Computed values

According to r²SCAN+rVV10, VCu2Bi (P42/mmc) has a density of 9.91 g/cm³, an energy above competing phases of 284 meV/atom, a cohesive energy of 3.67 eV/atom and a states at Fermi level of 0.50 per eV per atom.